{"compound": "In2GaAlSb4", "space_group": "P3m1", "method": "DFT (PBEsol)", "remark": "doubtful", "electronic density of states near the Fermi level (within about 0.2 eV) [states/eV per atom]": 0.024}